r2SCAN+D3(BJ) predicts that tetragonal V<sub>2</sub>MoPd [P4/nmm] has a volume of 14.0 Å³/atom.
rSCAN predicts that tetragonal Ti<sub>3</sub>Al [I4/mmm] has a density of states within about 0.2 eV of the Fermi level of 0.953 states/eV per atom and a mean Fermi velocity of 2.314 10⁵ m/s.
DFT (r2SCAN) gives K2NaBi [P63/mmc] (-2% biaxial strain in the (0001) plane) an energy relative to the unstrained cell of 3.780 meV/atom and a mean in-plane stress, positive in tension of -0.792 GPa.
LAK predicts that cubic V<sub>3</sub>Ru [Fm-3m] has a volume of 13.7 Å³/atom.